Computed values

With AM05, we obtain for GeC3O8 (C2) (remark: doubtful: it includes the strain energy of another functional's geometry) a formation energy of -1.06 eV per atom.
With PET-OMAD-S (machine-learned potential), we obtain for TlS (thallium monosulfide) (I4/mcm) a formation energy of -0.13 eV per atom.
Calculations on TaSiGe2 (P3m1) with PET-OMat-S (machine-learned potential) yield a formation energy of 0.57 eV per atom.
With MACE-MPA-0 (machine-learned potential), we obtain for KCaSnNbO6 (F-43m) a formation energy of -2.41 eV per atom.
With DFT-r2SCAN, we obtain for Ga2AlBi3 (I-4m2) (remark: doubtful: it includes the strain energy of another functional's geometry) a formation energy of -0.01 eV per atom.
With DFT (LDA), we obtain for GaYSb2 (P3m1) a formation energy of -0.23 eV per atom.
With PET-OMAD-S (machine-learned potential), we obtain for CdSiP2 (cadmium silicon phosphide) (P3m1) (remark: doubtful: it includes the strain energy of another functional's geometry) a formation energy of 0.01 eV per atom. In the lab, CdSiP2 (I-42d) shows a formation enthalpy of -108.8 kJ/mol.
With r2SCAN+D3(BJ), we obtain for SnSSe (P3m1) (P3m1 chemical order, 20% hetero-pairs) (remark: doubtful: it includes the strain energy of another functional's geometry) a formation energy of -0.51 eV per atom.